DFT results

Compound & Space group & System & Method & Remark & Atomic spin population (Voronoi partitioning) [electrons] & PAW-sphere s spin population of the atom [electrons] & p-projected spin magnetization within the atom's PAW sphere [electrons] & N$_d$↑ − N$_d$↓ in the atom's PAW sphere [electrons] \\
\hline
diamond cubic Si & Fd$\bar{3}$m, cubic & lattice vacancy complexed with a substitutional sulfur impurity, charge -1, spin 1/2, about Cs symmetry, nucleus: Si with 4 Si at 2.37 to 2.43 Å, 2.43 Å from the atom with the most spin, mean of 2 alike & HSE06 & sensitive to the k-mesh & 0.067 & 0.007 & 0.017 & 0.003 \\